Computed values

Crystal; Space group; System; Functional; Remark; Effective E_f of the defect in stoichiometric material at low T [eV]
Ti5Si3; P6_3/mcm, #193; antisite silicon on the titanium sublattice, crystallographic position 6g, occupied by Ti in the ideal crystal; r²SCAN + dilute-defect thermodynamics; not checked against measurements; 4.33
Ta2Si; I4/mcm, #140; tantalum interstitial, with one Si atom displaced off-site; RPBE + dilute-defect thermodynamics; not checked against measurements; 7.15
YSi; Cmcm, #63; yttrium vacancy; r²SCAN + dilute-defect thermodynamics; not checked against measurements; 2.08
NiSi; Pnma, #62; silicon vacancy; RPBE + dilute-defect thermodynamics; not checked against measurements; 1.26
Zr3Al; Pm-3m, #221; zirconium interstitial; PBEsol + dilute-defect thermodynamics; "not checked against measurements; a host atom left its site as it relaxed"; 4.46
Rh2Si; Pnma, #62; antisite rhodium on the silicon sublattice; r²SCAN + dilute-defect thermodynamics; not checked against measurements; 1.42
OsSi; Pm-3m, #221; osmium interstitial; RPBE + dilute-defect thermodynamics; "not checked against measurements; a host atom left its site as it relaxed; may not be converged with the cell's size"; 8.45
Al8Mo3; C2/m, #12; molybdenum vacancy, Mo 2a site, β = 101°; PBEsol + dilute-defect thermodynamics; not checked against measurements; 1.63
Al3Ta; I4/mmm; Al vacancy, the 2b Al site, D022 structure; RPBE + dilute-defect thermodynamics; not checked against measurements; 1.24
RhSi; Pnma; interstitial Si; PBEsol + dilute-defect thermodynamics; "not checked against measurements; may not be converged with the cell's size; may depend on the cell's size"; 2.91
Ru2Si; Pnma, #62; antisite silicon on the ruthenium sublattice, Wyckoff 4c site of Ru, shortest interatomic distance 2.45 Å (to Si); RPBE + dilute-defect thermodynamics; not checked against measurements; 0.98
Ru2Al3; I4/mmm, #139; aluminum vacancy, Wyckoff position 2a of Al; PBEsol + dilute-defect thermodynamics; not checked against measurements; 3.71
Al3Ni; Pnma, #62; nickel interstitial; RPBE + dilute-defect thermodynamics; not checked against measurements; 1.11
LuSi; Cmcm; off-center Si on Lu's site; PBEsol + dilute-defect thermodynamics; not checked against measurements; 2.56
Al2Y; Fd-3m, #227; aluminum vacancy; r²SCAN + dilute-defect thermodynamics; not checked against measurements; 1.76
Al3V; I4/mmm, #139; aluminum vacancy, Al on 4d in the ideal crystal, tetragonal D0_22 polymorph; RPBE + dilute-defect thermodynamics; not checked against measurements; 1.76
Al3Sc; Pm-3m, #221; aluminum interstitial; RPBE + dilute-defect thermodynamics; not checked against measurements; 2.91
Cu2Al3; P-3m1, #164; antisite copper on the aluminum sublattice, crystallographic position 2d, occupied by Al in the ideal crystal; PBEsol + dilute-defect thermodynamics; not checked against measurements; 0.25
ZrSi2; Cmcm, #63; antisite silicon on the zirconium sublattice; r²SCAN + dilute-defect thermodynamics; not checked against measurements; 1.81
Al2Sc; Fd-3m; Al vacancy; PBEsol + dilute-defect thermodynamics; not checked against measurements; 1.50
NbSi2; P6_222, #180; silicon interstitial; RPBE + dilute-defect thermodynamics; not checked against measurements; 3.24
W5Si3; I4/mcm, #140; antisite silicon on the tungsten sublattice, 4b sublattice of W; r²SCAN + dilute-defect thermodynamics; not checked against measurements; 1.70
Re2Al; I4/mmm; Al vacancy; r²SCAN + dilute-defect thermodynamics; not checked against measurements; 2.83
HfAl; Cmcm, #63; hafnium vacancy; r²SCAN + dilute-defect thermodynamics; not checked against measurements; 3.04